DFT results

According to SevenNet-0 (machine-learned potential), tetragonal Zn₂PbSe₄ in I4̄2m, #121 has a wavenumber of the lowest-lying optical phonon at the Brillouin zone centre (negative if imaginary) of 58.90 cm⁻¹.
According to DD-RSH-CAM, triclinic C₅H₁₀N₂NiO₈ in P1̄, #2 has a net magnetic moment μ of 0.1 Bohr magnetons per atom.